DFT results

When the reaction Ru(hfac)2(CO)2* → Ru(CF3C(O)CC(CF3)O)(hfac)(CO)2* + H* on Ru(0001) precovered with 15.7 Zn per nm² (1.59 nm² cell, hfac: hexafluoroacetylacetonate) is calculated with harmonic transition-state theory on rev-vdW-DF2 (remark: this method missed its lab check on clean surfaces' barriers; the barrier may be too high, as the path starts above the reactants' lowest state; may be too fast, as any rise to the separated fragments isn't counted), the base-10 logarithm of the forward reaction rate constant in s⁻¹ at 200 °C is -12.3, the base-10 logarithm of the forward reaction rate constant in s⁻¹ at 300 °C is -8.0, the base-10 logarithm of the forward reaction rate constant in s⁻¹ at 400 °C is -4.9 and the base-10 logarithm of the reactive sticking coefficient at 300 °C is -23.0.
We ran harmonic transition-state theory on RPBE//rev-vdW-DF2 on the reaction N2H4* → 2 NH2* on Mo(110) precovered with 1.1 PhMe per nm² (in-plane cell area 1.75 nm²) and found that its base-10 logarithm of the forward reaction rate constant in s⁻¹ at 200 °C is 10.9, its base-10 logarithm of the forward reaction rate constant in s⁻¹ at 300 °C is 11.4, its base-10 logarithm of the forward reaction rate constant in s⁻¹ at 400 °C is 11.7 and its lg(k$_{rev}$/s⁻¹) at 300 °C, site-normalised, unit coverages is -12.5.
We ran harmonic transition-state theory on RPBE//rev-vdW-DF2 on the reaction CH3NCH2* → CH3NCH* + H* on Al-terminated D023-ZrAl3(110) and found that its base-10 logarithm of the forward reaction rate constant in s⁻¹ at 200 °C is 6.4, its base-10 logarithm of the forward reaction rate constant in s⁻¹ at 300 °C is 7.6, its base-10 logarithm of the forward reaction rate constant in s⁻¹ at 400 °C is 8.4, its lg(k$_{rev}$/s⁻¹) at 300 °C, site-normalised, unit coverages is 2.0 and its base-10 logarithm of the reactive sticking coefficient at 300 °C is -5.1.
When the reaction Rh(acac)3* + O* → Rh(CH3C(O)CHC(CH2)O)(acac)2* + OH* on Rh(211) precovered with 5.6 O per nm² (1.78 nm² cell, acac: acetylacetonate) is calculated with harmonic transition-state theory on RPBE//rev-vdW-DF2 (remark: the layer rearranges into a higher form than its reference, and a lower one may exist; may be too fast, as any rise to the separated fragments isn't counted), the log₁₀(k$_{1}$/s⁻¹), forward step, per site with θ = 1 for each adsorbed reactant, T = 200 °C is -5.0, the log₁₀(k$_{1}$/s⁻¹), forward step, per site with θ = 1 for each adsorbed reactant, T = 300 °C is -2.0 and the log₁₀(k$_{1}$/s⁻¹), forward step, per site with θ = 1 for each adsorbed reactant, T = 400 °C is 0.1.
When the dissociation of adsorbed AlH(CH$_{3}$)$_{2}$ into adsorbed Al(CH$_{3}$)$_{2}$ and H on CO-precovered Al/Co-terminated CoAl(110) (6.6 CO/nm²) (in-plane cell area 0.91 nm²) is calculated with harmonic transition-state theory on rev-vdW-DF2 (remark: this method missed its lab check on clean surfaces' barriers; only an estimate, as no saddle converged), the base-10 logarithm of the forward reaction rate constant in s⁻¹ at 200 °C is 10.8, the base-10 logarithm of the forward reaction rate constant in s⁻¹ at 300 °C is 11.1, the base-10 logarithm of the forward reaction rate constant in s⁻¹ at 400 °C is 11.3, the lg(k$_{rev}$/s⁻¹) at 300 °C, site-normalised, unit coverages is 8.3 and the log10 of the reactive sticking probability at 300 °C, assuming no blocking by the layer is 0.0.
We ran harmonic transition-state theory on r2SCAN+rVV10//rev-vdW-DF2 on TiBr$_{4}$* dissociation to TiBr$_{3}$* and Br* on CH$_{3}$-precovered (8.8 nm⁻²), Si-terminated C54-TiSi$_{2}$(111) (in-plane cell area 1.36 nm²) (remark: the same calculation in rev-vdW-DF2 missed its lab check on clean surfaces' barriers; the surface itself rearranges; the layer rearranges into a higher form than its reference, and a lower one may exist; may include a further rebuilding of the surface; may be too fast, as any rise to the separated fragments isn't counted) and found that its base-10 logarithm of the forward reaction rate constant in s⁻¹ at 200 °C is -3.2, its base-10 logarithm of the forward reaction rate constant in s⁻¹ at 300 °C is -0.6, its base-10 logarithm of the forward reaction rate constant in s⁻¹ at 400 °C is 1.2 and its log10 of the reactive sticking probability at 300 °C, assuming no blocking by the layer is -12.2.
We ran harmonic transition-state theory on RPBE//rev-vdW-DF2 on the reaction Ta((CH3)3CN)(N(CH3)2)2(NH)* → Ta((CH3)3CN)(N(CH3)2)(NH)* + N(CH3)2* on N-terminated ε-TaN(10-11) and found that its base-10 logarithm of the forward reaction rate constant in s⁻¹ at 200 °C is 1.1, its base-10 logarithm of the forward reaction rate constant in s⁻¹ at 300 °C is 3.0, its base-10 logarithm of the forward reaction rate constant in s⁻¹ at 400 °C is 4.3 and its lg(k$_{rev}$/s⁻¹) at 300 °C, site-normalised, unit coverages is -10.8.
When MoO$_{2}$Br$_{2}$* → MoOBr$_{2}$* + O* on Mo-precovered, Si-terminated tetragonal MoSi$_{2}$(112) (19.4 Mo/nm²) (in-plane cell area 1.24 nm²) is calculated with harmonic transition-state theory on RPBE//rev-vdW-DF2 (remark: the surface itself rearranges; an adsorbed state may be short-lived; it may split as it lands; the barrier may be far too high, as the path may not begin at the reactant's lowest pose; may be too fast, as any rise to the separated fragments isn't counted), the base-10 logarithm of the forward reaction rate constant in s⁻¹ at 200 °C is 3.2, the base-10 logarithm of the forward reaction rate constant in s⁻¹ at 300 °C is 4.9 and the base-10 logarithm of the forward reaction rate constant in s⁻¹ at 400 °C is 6.1.